Simulation summary

Calculations on the (001) surface of cubic Mn4GeS8 (F-43m) (9.3 Å slab) with DFT-r2SCAN yield a work function φ of 5.22 eV.
Calculations on trigonal rubidium hexafluorogermanate (P-3m1) with SevenNet-0 (machine-learned potential) yield a bulk modulus B of 20 GPa.
Calculations on the (100) surface of tetragonal vanadium dioxide (I4/m) (10.0 Å slab) with DFT-r2SCAN yield a work function φ of 5.91 eV. In the lab, VO2 (P21/c) shows a work function of 4.81 eV.
With AM05, we obtain for cubic Ta3Fe (Pm-3n) an electronic density of states near the Fermi level (within about 0.4 eV) of 0.763 states/eV per atom.
With r2SCAN+SOC, we obtain for the (110) surface of tetragonal Pt5Al (P4/mmm) (3.9 Å slab) a work function φ of 5.39 eV.
With WC, we obtain for the (100) surface of Zr6MoRh (I4/mmm) (11.6 Å film) (remark: doubtful: it includes the strain energy of another functional's geometry) a specific surface energy of 1.84 J/m^2.
Calculations on a neutral nitrogen vacancy in rhombohedral Zr3N (R-3c) (simulation box of 32 atoms) with rev-vdW-DF2 yield an electronic density of states near the Fermi level (within about 0.4 eV) of 0.834 states/eV per atom.
Calculations on the (001) surface of HfW2TiO8 (Immm) (6.9 Å film) with BEEF-vdW (remark: doubtful: it includes the strain energy of another functional's geometry) yield a specific surface energy of 0.90 J/m^2.
Calculations on Cu2CrS4 (I-42m) with HSE12s yield an electron band mass of 1.61 m_0.
With DFT-r2SCAN, we obtain for Mg2Rh5NiB2 (P4/mbm) an electronic density of states near the Fermi level (within about 0.4 eV) of 0.480 states/eV per atom, a spin polarization around the Fermi energy of -22.29 % and a maximum atom-resolved spin moment of 0.983 Bohr magnetons.
With DFT-HSE06, we obtain for a neutral oxygen vacancy in cubic Y6In2NO (Fm-3m) (simulation box of 40 atoms) an electronic density of states near the Fermi level (within about 0.4 eV) of 0.485 states/eV per atom.
Calculations on monoclinic Fe12Ir2AlSn (P2/m) with DFT-HSE06 yield an electronic density of states near the Fermi level (within about 0.4 eV) of 0.253 states/eV per atom, a spin polarization around the Fermi energy of 0.23 %, a maximum atom-resolved spin moment of 3.353 Bohr magnetons and an E_mix (ref. Fe6IrAl and Fe6IrSn, both R-3m) of 2.820 meV per atom.
With HISS, we obtain for the (010) surface of CaO2 (C2/c) (3.5 Å film) a calculated E_gap of 5.41 eV.
With r2SCAN+SOC, we obtain for NbPt3 (I4/mmm) an electronic density of states near the Fermi level (within about 0.4 eV) of 0.528 states/eV per atom.
Calculations on HfTa2WC4 (Cm) with DFT-r2SCAN yield a Debye characteristic temperature from elastic data of 572.1 K.
With DFT-PBEsol, we obtain for VRu3 (Pm-3m) a V/N of 13.3 A^3/atom.
With DFT-PBEsol, we obtain for Hf3ZrZn2In5 (Pm) an aggregate compressional wave velocity VP of 4.251 km/s, a vt (polycrystal) of 2.424 km/s and a Debye characteristic temperature from elastic data of 295.5 K.
With DFT-PBEsol, we obtain for the (010) surface of monoclinic vanadyl molybdate (Cm) (5.6 Å slab) a work function φ of 5.38 eV.
With BEEF-vdW, we obtain for the (101) surface of tetragonal Mn2FeB2 (P4/mbm) (7.7 Å slab) (remark: doubtful: it includes the strain energy of another functional's geometry) a specific surface energy of 3.15 J/m^2.
Calculations on a freestanding sheet of monoclinic InClBr2 (C2) (3 layers thick) with HSE06+D3 yield an avg. NN distance rNN of 2.612 angstrom, a geometric thickness (center to center of the outermost atoms) of 16.11 angstrom and an average layer spacing d_avg of 6.471 angstrom.
Calculations on niobium-site tantalum (8-fold site) in tetragonal Nb5Se2 (I4/mmm) (1 of 25 replaced) with optPBE-vdW yield an electronic density of states near the Fermi level (within about 0.4 eV) of 0.738 states/eV per atom.
With DFT-r2SCAN, we obtain for the (10-11) surface of Au2Sn3 (R-3c) (8.8 Å film) an electronic density of states near the Fermi level (within about 0.2 eV) of 0.384 states/eV per atom.
With DFT-PBEsol, we obtain for monoclinic MnFeB8 (P2/m) an electronic density of states near the Fermi level (within about 0.4 eV) of 0.263 states/eV per atom, a spin polarization around the Fermi energy of -4.83 %, an arithmetic mean of the Voigt and Reuss shear moduli of 229.0 GPa, a Hill Young's modulus EH of 543.7 GPa, a frequency of the highest optical mode at Γ in the computed cell of 961.5 cm⁻¹ and a maximum atom-resolved spin moment of 0.501 Bohr magnetons.
With HISS, we obtain for the (101) surface of tetragonal Nb4WSi3 (I4/mcm) (11.2 Å slab) a calculated E_gap of 0.00 eV.
With MACE-MPA-0 (machine-learned potential), we obtain for cubic VRuRhZn (F-43m) a V/N of 13.6 A^3/atom.
With DFT (LDA), we obtain for a freestanding sheet of CdI2-type hafnium ditelluride (layer number N = 1) an electronic density of states near the Fermi level (within about 0.2 eV) of 0.282 states/eV per atom.
Calculations on the (100) surface of tetragonal Lu2Ni2In (P4/mbm) (7.2 Å slab) with HISS+SOC yield a calculated E_gap of 0.00 eV.
With BLYP, we obtain for a neutral oxygen vacancy (3-fold site) in rhombohedral PtAgBi2O6 (R3) (simulation box of 30 atoms) (remark: doubtful: the average over energy may be far from the value at the Fermi level itself, and can even change the other way) an electronic density of states near the Fermi level (within about 0.4 eV) of 0.367 states/eV per atom.
With DFT-r2SCAN, we obtain for monoclinic ZrTiAu6 (C2/m) a lattice parameter a of 8.708 angstrom, a lattice constant b of 4.331 angstrom and a lattice constant c of 8.621 angstrom.
Calculations on the (010) surface of monoclinic La2ScInO6 (P21/c) (11.3 Å slab) with r2SCAN+D3(BJ)-ATM yield a calculated E_gap of 3.32 eV.
With TM, we obtain for the (001) surface of monoclinic InGaAl2O6 (C2/c) (5.2 Å slab) an ionization potential (IP) of 6.64 eV.
With DFT-PBEsol, we obtain for monoclinic WPd2Au2 (Cm) a V/N of 15.5 A^3/atom.